- SiGe(11-20) (P3m1), 6.0 Å film, hydrogen-capped: PET-OMAD-S (machine-learned potential) γ (relative to bulk and molecular H2) 0.218 J m-2